Relaxed structures from a DFT study of these cases:
- an As vacancy with added H near the interface of Al2O3 on As-terminated GaAs(001)
- an As vacancy near the interface of Al2O3 on As-terminated GaAs(001)

They can include metastable forms and reference structures, such as a clean host or a free molecule. Learned potentials proposed many of the starting structures, and made any amorphous part.

A periodic cell (Al56As55Ga48H5O78, charge -2), relaxed in r2SCAN:
242
Lattice="11.3358 0 0 0 11.3358 0 -0.0883 -0.3394 31.3893" pbc="T T T"
As 9.626 3.465 0.052
As 3.632 3.529 0.269
As 1.11 6.527 0.265
As 7.538 7.295 0.315
As 0.873 0.393 0.375
H 0.042 5.472 0.5
As 10.316 10.018 0.551
As 4.85 10.134 0.746
As 6.556 0.575 0.924
Ga 8.567 5.268 1.393
Ga 11.16 2.5 1.617
Ga 5.369 2.665 1.746
Ga 2.693 5.265 1.688
Ga 0.023 8.066 1.8
Ga 5.895 8.162 1.876
Ga 2.748 11.008 1.878
Ga 8.568 10.927 2.077
As 7.064 3.956 2.988
As 4.228 6.728 3.04
As 1.305 3.84 3.145
As 9.833 6.668 3.105
As 1.436 9.47 3.235
As 9.93 1.149 3.289
As 4.115 1.154 3.273
As 7.139 9.524 3.448
Ga 5.64 5.306 4.48
Ga 11.259 5.286 4.548
Ga 8.399 2.561 4.564
Ga 2.858 8.059 4.606
Ga -0.002 10.954 4.618
Ga 2.703 2.533 4.67
Ga 8.546 8.025 4.705
Ga 5.594 11.026 4.652
As 7.04 1.107 6.007
As 4.219 3.935 5.977
As 9.835 3.92 6.008
As 1.383 6.672 5.981
As 7.023 6.657 6.014
As 4.204 9.547 6.016
As 9.941 9.524 6.034
As 1.367 1.04 6.054
Ga 5.609 2.508 7.421
Ga 11.252 2.469 7.41
Ga 2.798 5.304 7.432
Ga 0.014 8.108 7.441
Ga 5.637 8.125 7.407
Ga 8.476 10.971 7.391
Ga 8.437 5.292 7.472
Ga 2.796 10.962 7.463
As 9.866 1.047 8.823
As 4.222 1.067 8.835
As 1.357 3.873 8.805
As 4.21 6.737 8.826
As 9.888 6.719 8.837
As 7.068 9.537 8.789
As 7.015 3.884 8.869
As 1.394 9.528 8.865
Ga 2.77 2.477 10.247
Ga 5.67 10.962 10.212
Ga 11.283 10.953 10.247
Ga 8.447 2.451 10.254
Ga 5.602 5.331 10.273
Ga 11.286 5.276 10.257
Ga 2.823 8.132 10.293
Ga 8.471 8.14 10.256
As 1.376 1.023 11.633
As 7.079 1 11.649
As 4.165 3.919 11.649
As 1.396 6.676 11.648
As 4.27 9.578 11.644
As 9.835 3.881 11.655
As 7.058 6.722 11.667
As 9.855 9.567 11.675
Ga 11.237 2.409 13.017
Ga 5.642 2.477 12.955
Ga 11.292 8.094 13.01
Ga 8.395 5.257 13.143
Ga 5.686 8.178 13.086
Ga 2.852 10.991 13.066
Ga 2.771 5.297 13.178
Ga 8.48 10.981 13.183
As 4.229 1.179 14.422
As 9.894 6.709 14.445
As 1.4 9.522 14.356
As 1.269 3.774 14.451
As 6.919 3.808 14.471
As 4.288 6.782 14.49
As 9.919 1.073 14.575
As 7.04 9.572 14.603
Ga 11.09 5.101 15.894
Ga 2.789 8.183 15.871
Ga 8.722 8.293 15.912
Ga 0.146 10.985 15.877
Ga 5.611 11.145 15.9
Ga 2.778 2.515 15.956
Ga 8.453 2.531 15.967
Ga 5.556 5.309 16.014
As 1.828 6.107 16.951
H 7.847 7.44 16.998
As 10.53 9.237 17.173
As 3.705 10.166 17.184
As 1.891 0.61 17.348
As 9.481 4.152 17.442
As 3.621 4.376 17.352
As 7.088 1.005 17.456
Al 7.497 5.802 17.462
H 6.058 2.101 17.734
H 1.431 6.429 18.374
Al 10.094 9.78 19.445
Al 4.25 10.3 19.591
Al 7.724 6.236 19.901
O 9.585 6.187 19.874
O 5.343 0.373 20.053
O 11.032 8.307 20.115
O 8.462 10.174 20.066
O 2.553 10.446 20.179
Al 7.284 0.152 20.282
O 2.699 2.011 20.288
O 2.377 7.529 20.28
Al 1.451 0.617 20.412
O 5.005 8.995 20.401
Al 1.312 9.086 20.437
O 0.055 10.684 20.439
O 8.225 1.696 20.523
O 5.445 3.226 20.47
O 5.19 6.145 20.519
Al 4.414 1.797 20.602
O 0.232 2.012 20.555
O 0.357 4.716 20.618
Al 4.193 7.524 20.711
O 7.946 4.641 20.802
O 2.822 4.664 20.838
Al 1.609 5.974 20.812
Al 7.179 3.124 20.929
Al 1.507 3.325 20.923
Al 9.867 4.831 20.976
O 7.943 7.676 20.956
Al 9.774 7.47 21.132
Al 4.574 4.692 21.173
Al 9.97 1.702 21.265
Al 7.905 9.224 21.816
O 9.715 3.274 22.091
O 7.247 10.938 22.092
O 9.67 9.013 22.228
O 1.166 9.139 22.215
O 1.702 0.647 22.307
O 9.967 6.074 22.321
O 4.364 1.609 22.372
Al 11.013 10.218 22.381
O 10.151 0.477 22.51
O 1.39 6.425 22.547
O 3.851 7.641 22.491
O 6.98 2.772 22.679
O 1.449 3.475 22.897
O 4.809 4.402 22.897
Al 3.32 0.348 23.05
Al 2.18 7.97 23.022
O 6.749 8.589 23.183
Al 4.999 8.816 23.171
O 3.996 10.171 23.182
Al 8.565 3.045 23.424
Al 5.395 2.546 23.473
Al 1.316 1.843 23.587
Al 7.513 0.221 23.748
Al 1.317 5.093 23.703
Al 9.582 5.909 23.981
O 11.248 10.41 24.2
O 8.623 1.551 24.285
O 5.981 0.842 24.395
O 8.515 4.487 24.392
Al 10.045 0.438 24.538
O 2.703 1.145 24.526
O 8.756 7.369 24.476
O -0.056 1.858 24.64
Al 4.613 5.009 24.595
O 2.778 5.567 24.624
O 8.678 10.436 24.583
O 11.142 5.357 24.736
O 2.099 8.519 24.718
Al 6.785 7.648 24.778
O 5.015 8.223 24.895
O 4.968 3.271 24.997
O 6.299 5.906 25.014
Al 9.13 8.895 25.313
Al 0.807 9.575 25.405
Al 3.608 8.905 25.73
Al 7.507 4.872 25.839
Al 5.567 0.288 26.02
O 4.168 10.543 26.058
Al 2.801 0.555 26.218
O 7.589 8.518 26.254
O 10.742 8.758 26.269
Al -0.017 2.011 26.403
Al 2.758 5.996 26.39
O 10.286 0.565 26.546
O 4.179 5.016 26.523
Al 10.851 5.118 26.54
O 1.732 10.504 26.496
O 9.001 5.608 26.621
Al 4.746 3.356 26.75
O 4.45 1.484 26.867
O 1.706 1.95 26.851
O 6.946 -0.001 26.961
O 6.577 3.821 26.985
O 1.175 5.59 27.017
O 3.214 7.657 26.954
O 10.619 3.47 27.052
Al 7.718 8.412 27.971
Al 11.126 8.697 28.076
Al 10.334 0.336 28.297
Al 8.84 5.669 28.393
O 3.781 3.148 28.451
O 7.427 6.748 28.493
Al 1.719 2.372 28.601
O 9.416 8.597 28.606
Al 6.941 0.13 28.668
Al 6.827 3.572 28.75
O 10.56 5.539 28.675
O 1.057 7.636 28.666
Al 2.973 7.715 28.739
O 0.156 10.334 28.716
Al 4.446 1.39 28.757
O 11.222 1.767 28.807
O 8.489 4.044 28.915
Al 1.062 5.752 28.924
O 6.249 1.929 29.006
O 5.146 -0.233 29.052
O 8.802 0.024 29.13
O 2.659 0.894 29.084
Al 10.553 3.539 29.08
O 2.928 5.913 29.107
O 1.073 3.91 29.195
O 7.124 9.525 29.236
O 4.852 7.797 29.29
O 5.676 4.864 29.412
O 2.944 9.43 29.374
Al 1.744 10.743 29.526
Al 3.92 4.497 29.637
Al 6.116 6.578 29.734
Al 4.751 9.544 29.748
Al 8.821 9.725 29.937
H 6.857 0.399 30.862

A periodic cell (Al56As55Ga48H5O78, charge -2), relaxed in r2SCAN:
242
Lattice="11.3358 0 0 0 11.3358 0 -0.0883 -0.3394 31.3893" pbc="T T T"
As 9.635 3.47 0.061
As 3.643 3.536 0.27
As 1.141 6.543 0.273
As 7.541 7.301 0.302
As 0.876 0.393 0.381
H 0.073 5.486 0.503
As 10.324 10.012 0.55
As 4.861 10.138 0.74
As 6.571 0.581 0.919
Ga 8.59 5.282 1.407
Ga 11.176 2.519 1.632
Ga 5.391 2.678 1.749
Ga 2.716 5.277 1.701
Ga 0.05 8.069 1.818
Ga 5.912 8.172 1.882
Ga 2.767 11.016 1.886
Ga 8.588 10.937 2.082
As 7.089 3.965 3.002
As 4.255 6.736 3.055
As 9.858 6.678 3.125
As 1.334 3.85 3.161
As 4.142 1.163 3.281
As 9.955 1.156 3.297
As 1.46 9.481 3.253
As 7.163 9.532 3.455
Ga 5.673 5.321 4.503
Ga 8.434 2.572 4.586
Ga 11.292 5.296 4.573
Ga 2.891 8.073 4.628
Ga 0.027 10.971 4.641
Ga 2.738 2.544 4.69
Ga 8.573 8.041 4.727
Ga 5.627 11.037 4.671
As 7.078 1.116 6.031
As 4.258 3.946 6.001
As 9.877 3.926 6.036
As 1.421 6.683 6.007
As 7.058 6.668 6.042
As 4.242 9.558 6.042
As 1.404 1.052 6.079
As 9.968 9.544 6.057
Ga 5.68 8.142 7.446
Ga 8.513 10.987 7.438
Ga 5.655 2.522 7.451
Ga 11.302 2.482 7.453
Ga 2.846 5.319 7.466
Ga 8.48 5.302 7.499
Ga 0.049 8.128 7.46
Ga 2.84 10.979 7.493
As 1.417 3.885 8.849
As 7.105 9.555 8.842
As 4.274 1.081 8.867
As 9.914 1.061 8.872
As 7.07 3.889 8.905
As 4.264 6.748 8.87
As 9.926 6.742 8.856
As 1.435 9.542 8.888
Ga 2.848 2.494 10.299
Ga 8.502 2.468 10.318
Ga 0.006 5.316 10.272
Ga 5.672 5.341 10.32
Ga 8.512 8.145 10.302
Ga 2.867 8.153 10.324
Ga 0 10.96 10.293
Ga 5.715 10.993 10.277
As 1.436 1.038 11.67
As 7.134 1.02 11.727
As 4.253 3.93 11.712
As 9.894 3.944 11.684
As 1.458 6.689 11.682
As 7.112 6.734 11.734
As 4.294 9.602 11.692
As 9.906 9.565 11.721
Ga -0.032 2.466 13.012
Ga 0.02 8.097 13.046
Ga 5.758 2.545 13.072
Ga 5.678 8.17 13.128
Ga 2.892 11.015 13.146
Ga 2.872 5.34 13.223
Ga 8.47 5.283 13.235
Ga 8.535 10.97 13.247
As 1.436 9.501 14.438
As 10.011 1.118 14.546
As 4.321 1.192 14.479
As 1.396 3.769 14.462
As 7.015 3.894 14.629
As 4.399 6.735 14.595
As 10.024 6.715 14.552
As 7.083 9.5 14.642
Ga 11.266 5.057 15.939
Ga 2.887 8.161 15.887
Ga 0.223 11.035 15.888
Ga 5.695 11.115 15.925
Ga 8.517 2.498 16
Ga 2.906 2.559 16.021
Ga 8.829 8.302 15.991
Ga 5.925 5.567 16.369
As 1.952 6.076 17.029
As 9.698 10.229 17.127
H 8.349 7.316 17.241
As 3.742 10.171 17.175
As 1.952 0.632 17.378
As 3.75 4.405 17.443
As 7.083 1.041 17.513
As 9.811 3.899 17.514
H 5.981 2.112 17.7
Al 8.428 5.846 18.157
H 1.426 6.358 18.429
Al 10.031 9.825 19.407
Al 4.208 10.277 19.558
O 9.565 6.145 19.654
O 10.944 8.311 19.948
O 5.282 0.346 20.053
Al 7.018 6.246 20.129
O 8.374 10.12 20.081
Al 7.233 0.151 20.219
O 2.51 10.411 20.166
O 2.661 2.016 20.292
O 2.319 7.521 20.257
O 4.971 8.934 20.314
Al 1.417 0.603 20.379
Al 1.233 9.084 20.387
O 0.01 10.667 20.425
O 8.18 1.694 20.52
O 0.192 1.991 20.546
O 5.4 3.221 20.476
Al 4.374 1.779 20.586
O 0.293 4.695 20.577
O 5.212 6.143 20.579
Al 4.101 7.531 20.703
O 2.778 4.689 20.812
O 7.807 4.699 20.847
Al 1.53 5.961 20.75
Al 7.138 3.115 20.942
Al 1.451 3.313 20.89
Al 9.774 4.825 20.867
Al 9.641 7.453 20.951
O 7.807 7.622 20.964
Al 9.925 1.695 21.242
Al 4.501 4.644 21.186
Al 7.831 9.223 21.788
O 9.638 3.288 22.029
O 9.607 8.974 22.122
O 7.188 10.939 22.074
O 9.872 6.095 22.165
O 1.074 9.085 22.16
O 1.667 0.624 22.283
Al 10.938 10.186 22.339
O 4.335 1.596 22.362
O 10.099 0.459 22.482
O 1.331 6.395 22.491
O 3.798 7.618 22.466
O 6.937 2.763 22.686
O 1.414 3.455 22.856
O 4.765 4.416 22.891
Al 3.281 0.335 23.02
Al 2.107 7.935 22.974
O 6.671 8.583 23.185
Al 4.92 8.794 23.211
O 3.914 10.142 23.152
Al 8.53 3.053 23.406
Al 5.367 2.5 23.49
Al 1.29 1.826 23.555
Al 7.488 0.225 23.714
Al 1.286 5.075 23.653
Al 9.535 5.935 23.852
O 11.194 10.371 24.161
O 8.605 1.554 24.262
O 8.484 4.515 24.345
O 5.966 0.851 24.388
O 8.732 7.373 24.434
Al 10.015 0.423 24.514
O 2.679 1.136 24.499
O 11.259 1.83 24.614
Al 4.566 5.004 24.592
O 11.086 5.359 24.632
O 2.727 5.55 24.593
O 8.639 10.427 24.554
O 2.023 8.44 24.667
Al 6.705 7.661 24.791
O 4.921 8.22 24.916
O 4.922 3.268 24.986
O 6.26 5.913 25.004
Al 9.089 8.885 25.293
Al 0.755 9.513 25.348
Al 3.481 8.964 25.746
Al 7.491 4.892 25.815
Al 5.583 0.306 26.024
O 4.202 10.558 26.029
Al 2.813 0.526 26.182
O 7.556 8.505 26.243
O 10.701 8.75 26.253
Al -0.039 1.988 26.383
Al 10.81 5.101 26.431
Al 2.704 6.013 26.358
O 1.834 10.361 26.379
O 10.279 0.531 26.521
O 4.124 5.019 26.497
O 8.993 5.605 26.61
Al 4.714 3.365 26.742
O 1.681 1.867 26.836
O 4.442 1.489 26.855
O 3.152 7.665 26.943
O 6.965 0.019 26.959
O 10.613 3.469 26.987
O 6.551 3.836 26.958
O 1.103 5.611 26.964
Al 7.705 8.402 27.966
Al 11.108 8.694 28.063
Al 10.316 0.323 28.284
O 3.756 3.144 28.432
Al 8.832 5.649 28.388
O 7.42 6.735 28.482
Al 1.696 2.349 28.578
O 9.402 8.603 28.596
Al 6.932 0.127 28.67
Al 4.43 1.386 28.748
Al 6.806 3.568 28.726
O 10.532 5.509 28.737
O 1.024 7.626 28.661
Al 2.947 7.705 28.731
O 0.177 10.341 28.666
O 11.186 1.773 28.77
O 8.473 4.016 28.888
Al 1.027 5.742 28.89
O 5.133 -0.24 29.034
O 6.229 1.928 28.992
O 8.794 0.006 29.131
O 2.645 0.885 29.079
Al 10.537 3.548 29.086
O 2.894 5.899 29.066
O 1.065 3.898 29.153
O 7.103 9.515 29.225
O 4.834 7.782 29.28
O 5.654 4.861 29.389
O 2.933 9.42 29.369
Al 1.737 10.734 29.55
Al 3.894 4.494 29.622
Al 6.105 6.569 29.728
Al 4.745 9.533 29.738
Al 8.798 9.707 29.949
H 6.874 0.398 30.854

A periodic cell (Al56As55Ga48H5O78), relaxed in r2SCAN:
242
Lattice="11.3358 0 0 0 11.3358 0 -0.0883 -0.3394 31.3893" pbc="T T T"
As 9.629 3.474 0.061
As 3.638 3.528 0.28
As 1.132 6.539 0.27
As 7.551 7.317 0.301
As 0.875 0.402 0.38
H 0.068 5.484 0.526
As 10.329 10.024 0.556
As 4.864 10.153 0.746
As 6.575 0.592 0.918
Ga 8.594 5.297 1.394
Ga 11.18 2.527 1.618
Ga 5.397 2.687 1.745
Ga 2.72 5.285 1.69
Ga 0.053 8.085 1.805
Ga 5.92 8.189 1.876
Ga 2.769 11.031 1.88
Ga 8.591 10.952 2.076
As 7.092 3.986 2.993
As 4.259 6.752 3.042
As 9.863 6.694 3.114
As 1.334 3.864 3.15
As 1.462 9.496 3.244
As 4.144 1.178 3.276
As 9.958 1.173 3.289
As 7.167 9.55 3.45
Ga 5.675 5.343 4.482
Ga 11.296 5.314 4.548
Ga 8.437 2.593 4.561
Ga 2.898 8.09 4.604
Ga 0.031 10.988 4.619
Ga 5.63 11.057 4.649
Ga 2.74 2.563 4.669
Ga 8.582 8.061 4.706
As 7.08 1.14 6.009
As 9.88 3.947 6.015
As 4.257 3.968 5.983
As 1.426 6.703 5.984
As 7.062 6.697 6.025
As 4.245 9.58 6.022
As 9.971 9.567 6.043
As 1.405 1.073 6.062
Ga 5.656 2.546 7.412
Ga 11.3 2.504 7.417
Ga 2.845 5.342 7.432
Ga 0.061 8.151 7.421
Ga 5.689 8.178 7.412
Ga 8.516 11.019 7.4
Ga 8.484 5.327 7.46
Ga 2.842 10.999 7.457
As 4.272 1.109 8.836
As 9.915 1.089 8.847
As 1.411 3.909 8.823
As 4.271 6.775 8.83
As 9.934 6.769 8.822
As 7.105 9.602 8.822
As 7.074 3.913 8.869
As 1.439 9.566 8.861
Ga 2.834 2.507 10.249
Ga -0.007 5.333 10.226
Ga 8.536 8.196 10.238
Ga -0.001 10.985 10.244
Ga 5.711 11.043 10.243
Ga 8.503 2.5 10.27
Ga 5.678 5.369 10.251
Ga 2.887 8.183 10.266
As 1.427 1.059 11.637
As 4.254 3.963 11.649
As 1.448 6.731 11.618
As 7.143 1.067 11.712
As 9.882 3.969 11.663
As 7.128 6.773 11.659
As 4.298 9.636 11.656
As 9.909 9.604 11.692
Ga 11.282 2.471 12.967
Ga 5.719 2.566 13.013
Ga 0.031 8.14 12.994
Ga 5.774 8.258 13.028
Ga 2.806 5.332 13.093
Ga 2.88 11.034 13.092
Ga 8.504 5.395 13.158
Ga 8.537 10.995 13.219
As 4.329 1.193 14.427
As 1.387 3.784 14.398
As 4.298 6.89 14.408
As 1.423 9.54 14.41
As 9.989 1.148 14.529
As 10.051 6.767 14.513
As 7.095 3.909 14.577
As 7.108 9.519 14.639
Ga 5.266 5.082 15.661
Ga 2.839 2.482 15.912
Ga 11.266 5.074 15.861
Ga 2.866 8.243 15.894
Ga 0.191 11.051 15.872
Ga 5.711 11.144 15.893
Ga 8.869 8.321 15.997
Ga 8.538 2.474 16.071
As 1.955 6.121 16.946
H 8.386 7.173 17.122
As 3.753 10.228 17.159
As 9.677 10.252 17.151
As 1.939 0.65 17.343
As 3.728 4.381 17.37
As 7.051 1.071 17.508
As 9.93 3.868 17.485
H 5.953 2.154 17.65
Al 8.596 5.789 18.218
H 1.547 6.376 18.376
Al 10.005 9.827 19.446
Al 4.186 10.272 19.563
O 9.618 6.106 19.69
O 10.915 8.304 19.94
O 5.278 0.329 20.077
Al 7.003 6.209 20.097
O 8.34 10.111 20.089
O 2.478 10.392 20.142
O 4.946 8.889 20.227
Al 7.208 0.125 20.319
O 2.653 1.985 20.306
O 2.287 7.476 20.254
Al 1.208 9.057 20.397
O -0.005 10.653 20.448
Al 1.404 0.578 20.464
O 8.162 1.668 20.544
O 5.391 3.207 20.488
O 5.205 6.116 20.549
Al 4.367 1.763 20.625
O 0.184 1.969 20.587
O 0.295 4.669 20.622
Al 4.083 7.507 20.69
O 2.786 4.658 20.804
O 7.811 4.677 20.811
Al 1.533 5.927 20.819
Al 1.449 3.283 20.945
Al 9.783 4.798 20.939
O 7.807 7.594 20.909
Al 7.131 3.099 20.968
Al 9.642 7.435 20.977
Al 4.505 4.632 21.223
Al 9.914 1.666 21.281
Al 7.811 9.174 21.803
O 9.619 3.266 22.052
O 9.589 8.946 22.12
O 7.178 10.899 22.115
O 9.856 6.082 22.202
O 1.057 9.053 22.167
O 1.677 0.606 22.322
O 4.33 1.597 22.391
O 3.789 7.604 22.45
Al 10.919 10.154 22.379
O 10.083 0.424 22.504
O 1.336 6.371 22.538
O 6.933 2.759 22.706
O 1.423 3.44 22.892
O 4.77 4.429 22.916
Al 2.106 7.924 23.001
Al 3.299 0.319 23.062
O 3.956 10.132 23.074
O 6.665 8.521 23.165
Al 4.918 8.761 23.222
Al 8.524 3.028 23.446
Al 5.375 2.472 23.529
Al 1.297 1.807 23.605
Al 1.289 5.058 23.718
Al 7.488 0.189 23.759
Al 9.536 5.917 23.903
O 11.192 10.346 24.185
O 8.598 1.524 24.286
O 5.96 0.83 24.405
O 8.479 4.496 24.366
O 8.726 7.365 24.446
O 2.686 1.112 24.531
Al 10.013 0.397 24.567
O 11.253 1.811 24.641
Al 4.573 4.995 24.626
O 2.738 5.547 24.629
O 8.64 10.394 24.578
O 11.085 5.348 24.675
O 2.043 8.463 24.68
Al 6.717 7.633 24.802
O 4.927 8.204 24.919
O 4.913 3.252 25.005
O 6.262 5.894 25.022
Al 9.09 8.859 25.334
Al 0.759 9.509 25.389
Al 7.485 4.871 25.842
Al 3.497 8.933 25.774
Al 5.571 0.285 26.047
O 4.19 10.539 26.02
Al 2.806 0.516 26.222
O 7.546 8.485 26.258
O 10.704 8.726 26.278
Al -0.048 1.974 26.42
Al 2.72 5.988 26.405
O 1.813 10.368 26.429
O 10.271 0.506 26.534
O 4.145 5.005 26.523
Al 10.805 5.102 26.494
O 8.976 5.602 26.618
O 1.679 1.873 26.847
Al 4.715 3.344 26.766
O 4.435 1.466 26.874
O 6.962 -0.006 26.966
O 10.59 3.456 27.005
O 6.551 3.808 26.976
O 1.119 5.584 26.986
O 3.16 7.649 26.966
Al 7.688 8.388 27.984
Al 11.1 8.671 28.094
Al 10.306 0.297 28.301
O 3.754 3.129 28.448
Al 8.819 5.647 28.396
O 7.402 6.722 28.492
Al 1.694 2.342 28.593
O 9.387 8.583 28.613
Al 6.927 0.112 28.678
Al 6.808 3.553 28.746
O 10.532 5.509 28.691
O 1.027 7.609 28.679
O 0.164 10.318 28.691
Al 4.426 1.373 28.77
O 11.179 1.754 28.759
Al 2.946 7.693 28.758
O 8.474 4.012 28.899
Al 1.029 5.726 28.91
O 5.128 -0.254 29.036
O 6.228 1.912 29.005
O 8.783 -0.014 29.145
O 2.64 0.872 29.085
Al 10.522 3.529 29.075
O 2.897 5.881 29.076
O 1.047 3.883 29.17
O 7.087 9.502 29.241
O 4.826 7.767 29.304
O 5.657 4.844 29.411
O 2.931 9.409 29.387
Al 3.898 4.481 29.635
Al 1.733 10.72 29.553
Al 6.098 6.556 29.744
Al 4.747 9.522 29.749
Al 8.783 9.687 29.968
H 6.869 0.415 30.854

A periodic cell (Al56As55Ga48H5O78, charge -1, net moment 1 μB), relaxed in r2SCAN:
242
Lattice="11.3358 0 0 0 11.3358 0 -0.0883 -0.3394 31.3893" pbc="T T T"
As 9.633 3.47 0.055
As 3.641 3.532 0.275
As 1.127 6.532 0.272
As 7.541 7.297 0.313
As 0.875 0.395 0.384
H 0.061 5.477 0.517
As 10.327 10.017 0.557
As 4.862 10.141 0.744
As 6.569 0.582 0.924
Ga 8.582 5.277 1.398
Ga 11.17 2.515 1.625
Ga 2.71 5.274 1.697
Ga 5.386 2.675 1.75
Ga 0.044 8.067 1.812
Ga 5.908 8.17 1.882
Ga 2.764 11.014 1.884
Ga 8.583 10.937 2.083
As 7.083 3.964 3
As 4.247 6.735 3.054
As 9.85 6.675 3.118
As 1.325 3.848 3.157
As 1.454 9.479 3.248
As 4.134 1.161 3.28
As 9.949 1.156 3.298
As 7.157 9.531 3.455
Ga 5.664 5.318 4.495
Ga 8.422 2.57 4.575
Ga 11.28 5.295 4.559
Ga 2.881 8.07 4.618
Ga 0.021 10.965 4.631
Ga 2.727 2.541 4.68
Ga 8.567 8.036 4.716
Ga 5.616 11.035 4.66
As 7.065 1.115 6.022
As 4.244 3.942 5.994
As 9.862 3.927 6.026
As 1.408 6.681 5.997
As 7.049 6.669 6.036
As 4.229 9.558 6.033
As 1.393 1.049 6.073
As 9.965 9.534 6.05
Ga 5.638 2.518 7.435
Ga 11.282 2.48 7.429
Ga 2.827 5.316 7.444
Ga 5.666 8.142 7.425
Ga 8.503 10.982 7.405
Ga 8.469 5.302 7.488
Ga 0.043 8.119 7.454
Ga 2.825 10.973 7.48
As 9.896 1.055 8.845
As 1.392 3.884 8.829
As 4.242 6.748 8.846
As 7.097 9.555 8.817
As 4.255 1.078 8.859
As 7.047 3.892 8.889
As 9.924 6.729 8.86
As 1.425 9.537 8.887
Ga 5.706 10.985 10.242
Ga 2.809 2.491 10.267
Ga 8.481 2.46 10.272
Ga -0.009 5.29 10.277
Ga 5.638 5.343 10.285
Ga 2.861 8.144 10.311
Ga 8.505 8.152 10.269
Ga -0.022 10.962 10.263
As 1.409 1.035 11.651
As 7.113 1.028 11.697
As 4.207 3.939 11.679
As 9.871 3.89 11.677
As 1.442 6.686 11.681
As 7.097 6.73 11.689
As 4.314 9.584 11.674
As 9.886 9.575 11.701
Ga 11.274 2.421 13.032
Ga 5.68 2.516 13.004
Ga -0.007 8.106 13.024
Ga 5.735 8.183 13.11
Ga 2.891 11.006 13.071
Ga 2.822 5.312 13.211
Ga 8.442 5.273 13.156
Ga 8.512 10.984 13.209
As 4.267 1.194 14.439
As 1.437 9.537 14.359
As 1.311 3.782 14.473
As 6.989 3.839 14.546
As 9.937 6.709 14.474
As 4.354 6.796 14.549
As 9.954 1.085 14.593
As 7.081 9.565 14.649
Ga 11.154 5.116 15.916
Ga 2.827 8.212 15.874
Ga 8.798 8.311 15.943
Ga 0.187 11.007 15.869
Ga 5.636 11.15 15.909
Ga 2.813 2.52 15.966
Ga 8.496 2.501 16.017
Ga 5.569 5.287 16.106
As 1.873 6.131 16.971
H 8.023 7.383 17.096
As 10.605 9.253 17.183
As 3.71 10.195 17.17
As 1.909 0.634 17.35
As 3.639 4.378 17.405
As 7.099 1 17.482
As 9.595 4.093 17.503
Al 7.703 5.725 17.458
H 6.081 2.107 17.757
H 1.453 6.441 18.39
Al 10.069 9.769 19.431
Al 4.221 10.291 19.56
O 9.306 6.215 19.812
O 5.31 0.358 20.043
O 8.434 10.147 20.032
Al 7.375 6.23 20.115
O 10.981 8.256 20.102
Al 7.26 0.122 20.249
O 2.531 10.439 20.162
O 2.664 2.029 20.278
O 2.382 7.529 20.259
O 5.006 8.949 20.268
Al 1.424 0.615 20.396
Al 1.277 9.077 20.411
O 0.036 10.654 20.415
O 8.191 1.672 20.5
O 0.197 2.011 20.524
O 5.4 3.206 20.453
O 0.298 4.75 20.547
O 5.333 6.138 20.515
Al 4.372 1.776 20.595
Al 4.208 7.512 20.685
O 7.805 4.618 20.803
O 2.813 4.711 20.795
Al 1.565 5.993 20.77
Al 7.125 3.061 20.932
Al 1.461 3.344 20.886
Al 9.768 4.847 20.884
O 7.785 7.693 21.025
Al 9.651 7.477 21.077
Al 9.938 1.7 21.241
Al 4.566 4.679 21.158
Al 7.839 9.234 21.885
O 9.648 3.289 22.024
O 7.22 10.944 22.079
O 9.882 6.076 22.24
O 9.615 9.006 22.194
O 1.133 9.119 22.185
O 1.672 0.643 22.282
O 4.339 1.586 22.364
Al 10.977 10.2 22.359
O 10.129 0.468 22.478
O 1.356 6.415 22.504
O 3.858 7.608 22.454
O 6.948 2.735 22.677
O 1.414 3.479 22.843
O 4.793 4.417 22.874
Al 3.282 0.329 23.028
Al 2.163 7.948 22.978
O 3.912 10.131 23.14
O 6.685 8.629 23.257
Al 4.931 8.794 23.252
Al 8.54 3.051 23.401
Al 5.372 2.505 23.485
Al 1.3 1.847 23.557
Al 7.505 0.236 23.734
Al 1.29 5.094 23.67
Al 9.544 5.923 23.925
O 11.229 10.396 24.175
O 8.625 1.557 24.263
O 5.977 0.853 24.388
O 8.479 4.501 24.354
Al 10.037 0.432 24.53
O 2.683 1.139 24.5
O 8.733 7.376 24.462
O -0.063 1.854 24.617
Al 4.58 5.008 24.581
O 2.747 5.553 24.592
O 8.66 10.435 24.564
O 11.105 5.36 24.679
O 2.044 8.432 24.676
Al 6.707 7.664 24.837
O 4.916 8.214 24.947
O 4.928 3.272 24.98
O 6.268 5.913 25.012
Al 9.094 8.891 25.313
Al 0.773 9.508 25.353
Al 7.488 4.878 25.823
Al 3.478 8.976 25.777
Al 5.598 0.316 26.03
O 4.222 10.568 26.021
Al 2.829 0.528 26.184
O 7.562 8.519 26.268
O 10.715 8.754 26.259
Al -0.02 1.997 26.386
Al 2.728 6.02 26.359
O 1.868 10.343 26.384
O 10.301 0.537 26.52
O 4.142 5.024 26.499
Al 10.83 5.112 26.49
O 8.987 5.598 26.606
Al 4.72 3.369 26.742
O 1.697 1.865 26.842
O 4.453 1.495 26.858
O 6.983 0.034 26.961
O 10.623 3.465 27.009
O 6.554 3.825 26.966
O 1.142 5.603 26.98
O 3.163 7.667 26.964
Al 7.716 8.406 27.989
Al 11.122 8.693 28.072
Al 10.334 0.326 28.283
O 3.758 3.145 28.439
Al 8.833 5.649 28.382
O 7.428 6.739 28.495
Al 1.716 2.354 28.586
O 9.416 8.607 28.607
Al 6.945 0.132 28.672
Al 6.814 3.566 28.735
O 10.547 5.517 28.679
O 1.036 7.625 28.674
Al 2.959 7.705 28.749
O 0.191 10.341 28.667
Al 4.441 1.386 28.752
O 11.208 1.768 28.779
O 8.481 4.02 28.893
Al 1.047 5.742 28.899
O 5.145 -0.242 29.029
O 6.237 1.927 29.005
O 8.81 0.018 29.13
O 2.659 0.885 29.089
Al 10.549 3.537 29.072
O 2.91 5.903 29.098
O 1.07 3.899 29.163
O 7.121 9.528 29.242
O 4.848 7.788 29.289
O 5.664 4.859 29.398
O 2.941 9.422 29.381
Al 3.905 4.492 29.632
Al 1.747 10.737 29.554
Al 6.11 6.568 29.736
Al 4.753 9.538 29.743
Al 8.819 9.725 29.95
H 6.87 0.402 30.86
